| formula | system | functional | remark | indium-115 quadrupolar coupling C_Q [MHz] |
|---|---|---|---|---|
| amorphous oxide with a metal composition of In:Ga:Zn = 1:4:1 | In atom (bonded to 5 O; to 4 O without the defect; 2.67 Å from the defect) at interstitial H (charge -1; as a hydroxyl; nearest metals Ga at 2.5 Å, In at 2.7 Å, In at 2.8 Å, In at 3.2 Å and Ga at 3.2 Å) | HSE06 on r²SCAN geometries | such values missed their lab check, which had only other elements; a learned potential made the glass; metals trap two of the electrons, and in HSE06 such forms are almost never as stable as charge +1; the sign means little, as η is near 1 | -153 |
| amorphous In-Zn-O with In:Zn = 5:1 | In atom (bonded to 6 O at 2.11 to 2.54 Å), defect-free, melt-quenched sample 5 | HSE06 on r²SCAN geometries | such values missed their lab check, which had only other elements; a learned potential made the glass | -268 |
| amorphous In-Ga-O with In:Ga = 2:1 | In atom (bonded to 6 O at 2.10 to 2.56 Å), defect-free, melt-quenched sample 7 | HSE06 on r²SCAN geometries | such values missed their lab check, which had only other elements; a learned potential made the glass; the sign means little, as η is near 1 | 234 |
| amorphous oxide with a metal composition of In:Ga:Zn = 2:1:2 | In atom (bonded to 4 O; to 5 O without the defect; 2.61 Å from the defect) at interstitial H (charge +1; as a hydroxyl; nearest metals In at 2.6 Å, In at 2.7 Å, Ga at 2.7 Å, In at 2.8 Å and In at 3.0 Å) | HSE06 on r²SCAN geometries | such values missed their lab check, which had only other elements; a learned potential made the glass; the sign means little, as η is near 1 | -190 |